Simulation summary

With r²SCAN+rVV10, we obtain for ZnSnO2 (space group Pca21) a mass density of 5.69 g/cm³, an energy relative to competing phases of 31 meV atom⁻¹ and a cohesive energy per atom of 4.21 eV atom⁻¹.
Calculations on RaIn4Te7 (space group Pc) with r²SCAN yield a mean atomic volume of 39.3 Å3/atom.
With r²SCAN+rVV10, we obtain for PtGaSe3 (space group P-3m1) a modulus of rigidity (G) of 24 GPa and a Young's modulus of elasticity of 59 GPa.
Calculations on the chalcopyrite cadmium germanium arsenide(103) surface (space group I-42d) with r²SCAN+rVV10 yield a surface formation energy of 0.75 J/m².
Calculations on Sr2EuMgSi2O8 (space group P-1) with r²SCAN yield a mean atomic volume of 12.8 Å3/atom.
With r²SCAN, we obtain for Sr2YBiO6 (space group P21/c) a mass density of 6.36 g/cm³, an energy relative to competing phases of -47 meV atom⁻¹ and a cohesive energy per atom of 5.35 eV atom⁻¹.
Calculations on ordered W0.5Mo0.5SeS (space group P-6m2) (carriers: holes) with full matrix elements in PBEsol, on HSE06's bands yield a hole mobility calculated with full matrix elements of 680 cm²/(V s).
With HSE, we obtain for AlTi2AsO8 (space group C222) a calculated minimum direct band gap of 4.03 eV, a bandgap calculated with spin–orbit coupling (SOC) of 4.02 eV, a mass density of 4.24 g/cm³ and an energy relative to competing phases of 64 meV atom⁻¹.